Calculated properties

## vapor-phase conversion of IrCl(CO)3 and SiH2Cl2 into IrH(CO)3 and SiHCl3 by exchange of ligands
ωB97X-D3(BJ) results
length of the new iridium–hydrogen bond in the first reaction product: 1.65 Å
Mayer bond index for the Ir-H bond formed in the first product: 0.78
Hirshfeld charge of Ir in the first product: -0.10 e
r(Si–Cl) for the bond formed in the second product: 2.03 Å
MBO(Si–Cl) for the new bond in the second product: 1.22
Hirshfeld charge of the silicon atom in the second product: 0.35 e